We ran HSE06+D3(BJ) on TaWV$_2$S$_8$ [Pmm2] (+0.8% biaxial strain in the (010) plane) and found that its net magnetization is 0.2 μ_B/atom.
When Fr$_2$NaH$_3$ [I4/mmm] is calculated with TASK, the calculated band gap is 4.7 eV.
We ran HSE on HfMnPt$_2$ [I4/mmm] and found that its calculated band gap is 0.0 eV.
We ran r²SCAN on Cs$_4$KF$_5$ [I4] (remark: doubtful) and found that its hole effective mass (harmonic mean over directions) is 2.081 m0.
When LaNiBi [F-43m] is calculated with AM05, the electron effective mass is 0.46 m0.
We ran GGA-PBEsol on ScInN2 [I41/amd] and found that its Debye temperature from elastic constants is 604.9 K.
We ran HSE on AgGeSb [F$\bar{4}$3m] (on the lattice of AgSnSb) and found that its calculated band gap is 0.0 eV.
We ran r²SCAN on Hg₄SSeTe₂ [I4̄2m] (+1.2% uniaxial strain parallel to [110]) and found that its strain energy per atom is 0.546 meV per atom and its uniaxial stress σ (positive in tension) is 0.469 GPa.
We ran GGA-PBEsol on Y$_2$SSe$_2$ [Immm] and found that its average volume per atom is 27 Å³/atom.
When ScAlO$_3$ [Pmn2$_1$] is calculated with HLE17 (remark: doubtful), the hole effective mass (harmonic mean over directions) is 3.327 m0.
When Ga$_5$AlN$_6$ [C222] is calculated with GGA-PBEsol, the E$_f$ is -0.7 eV/atom.
When Be$_4$SeS$_3$ [I4mm] is calculated with r²SCAN, the hole effective mass (harmonic mean over directions) is 0.592 m0.
We ran GGA-PBEsol on Cd5S2Se3 [R3m] and found that its average volume per atom is 27 Å³/atom.
When EuPtSn$_2$Si [I4mm] is calculated with PET-OMat-S (machine-learned potential), the isotropic shear modulus μ (Hill approximation) is 26.45 GPa, the modulus of elasticity (Hill average) is 71.15 GPa, the second-order elastic constant C$_{11}$ is 100.5 GPa, the second-order elastic constant C$_{12}$ is 58.49 GPa, the second-order elastic constant C$_{13}$ is 63.61 GPa and the second-order elastic constant C$_{33}$ is 120.4 GPa.
When TiGeO4 [Cmmm] is calculated with GGA-PBEsol, the average volume per atom is 10 Å³/atom.
We ran EAM (force field) on Fe2Pd [Cmmm] and found that its isotropic shear modulus μ (Hill approximation) is 47.82 GPa, its modulus of elasticity (Hill average) is 129.9 GPa, its Hill-averaged Poisson ratio is 0.358, its polycrystalline longitudinal sound velocity is 4.802 km s⁻¹, its polycrystalline shear wave velocity is 2.257 km s⁻¹ and its Debye temperature from elastic constants is 322.8 K.